DFT results

According to r2SCAN+D3(BJ), Nb2 Re2 S7 Te1 (No. 6) (+1.5% strain along the [010] axis, no transverse cell relaxation) has an effective mass of electrons of 2.28 m0.
At the PBEsol level, F8 Tl1 V1 (No. 38) shows an effective mass of electrons of 0.50 m0.